DFT results

Task: estimate the r2SCAN+rVV10 result for the reaction O-H* + SiMe3(NHSiMe3) + H2O → O-SiMe3* + SiMe3(NH2) + H2O (first ligand exchange) on SiO2(101) (α-cristobalite, 4.9 single silanols/nm²) (computational cell spanning 1.63 nm^2).
Answer: ZPE(TS) − ZPE(adsorbed reactants) 0.03 eV, change in zero-point energy from the separated reactants to the transition state 0.16 eV, zero-point correction to the co-adsorption energy of both molecules before reaction 0.13 eV and zero-point energy correction to the reaction energy (separated reactants to separated products) 0.01 eV

Task: estimate the r2SCAN+rVV10 result for the reaction BCl2* + H* → BCl* + HCl(g) (elimination from an adsorbed fragment; the group's Cl leaves with the other site's H, and its B atom bonds to that site) at the two atoms of one dimer (Ge-BCl2 and Ge-H) on H-terminated Ge(001)-(2×1) except at the reaction site (2.56 nm² simulation cell).
Answer: zero-point correction to the activation barrier -0.10 eV